Computed values

When an α-In2Se3-type monolayer of GaInS2Se (S-Ga-Se-In-S from the bottom) (the polar form is the one with its fourfold metal below, uniform polarization reversal at fixed lattice, starting with the fourfold metal below and sixfold above, s is the path length over all atoms) is calculated with r2SCAN+rVV10 (remark: not checked against measurements), the electrostatic potential difference at s = 0.34 Å (top vacuum minus bottom vacuum) is -1.55 V, the electrostatic potential difference at s = 0.68 Å (top vacuum minus bottom vacuum) is -1.48 V, the electrostatic potential difference at s = 1.02 Å (top vacuum minus bottom vacuum) is -1.36 V, the electrostatic potential difference at s = 1.36 Å (top vacuum minus bottom vacuum) is -1.21 V, the electrostatic potential difference at s = 1.71 Å (top vacuum minus bottom vacuum) is -0.99 V and the electrostatic potential difference at s = 2.04 Å (top vacuum minus bottom vacuum) is -0.72 V.